Computed values

compound & symmetry & functional & remark & energy of formation [eV per atom] \\
\hline
platinum tin selenide PtSnSe & Pca21 & PBEsol & - & -0.61 \\
MgNbVO2F8 & Cm & optB88-vdW & doubtful: it includes the strain energy of another functional's geometry & -3.18 \\
Hf3ZrMo6Cr2 intermetallic & R3m & LDA & doubtful: it includes the strain energy of another functional's geometry & -0.10 \\
Sc2GeTe & R-3m & rev-vdW-DF2 & - & -1.07 \\
Ge3Sn3S2Se4 & P-3m1 & optB88-vdW & doubtful: it includes the strain energy of another functional's geometry & -0.41 \\
Pt2S2SeTe & Pm & r2SCAN+D3(BJ) & - & -0.44 \\
NbAsS & Immm & optB88-vdW & - & -0.77 \\
CoCuNi2 & P2/m & HSE06 & doubtful: the cell isn't fully relaxed & -0.04 \\
Ti3RuPd4 intermetallic & P4/mmm & MACE-MPA-0 (machine-learned potential) & - & -0.64 \\
WRuCoIr & Pmmm & PET-OMat-S (machine-learned potential) & - & -0.14 \\
rubidium vanadium selenide RbVSe2 & I-4m2 & PBEsol & - & -0.76 \\
In2Mg2Se3Te2 & P-3m1 & PET-OMAD-S+D3(BJ) (machine-learned potential) & - & -0.69 \\
ZrHf2B6 & P6/mmm & WC & - & -1.07 \\
Sc3Cu2Zn3 intermetallic & P-62m & PBEsol & - & -0.28 \\
VMo & Cmm2 & PET-OMAD-S (machine-learned potential) & - & -0.08 \\
HfTeSe2S2 & P-1 & SCAN & doubtful: it includes the strain energy of another functional's geometry & -0.81 \\